r²SCAN predicts that TlCuSeO5H (#11) has a heat of formation of -0.9 eV/atom.
r²SCAN gives NaMn(SeO4)2 (C2/m) a heat of formation of -1.2 eV/atom.